DFT results

According to RPBE+D3, monoclinic InGaSe2 [C2/m, monoclinic] has an electron band mass of 0.19 m0.
At the DFT (LDA) level, an ultrathin sheet of monoclinic SnPtS4 [C2/m, monoclinic] (2-layer stack) shows an electron band mass of 0.48 m0.
At the DFT (LDA) level, an ultrathin sheet of β-H2NiO2 (2-layer stack) shows an electron band mass of 1.71 m0.
According to PBE+D3(BJ), monoclinic Li4Ga2AlInO8 [C2, monoclinic] has an electron band mass of 0.43 m0.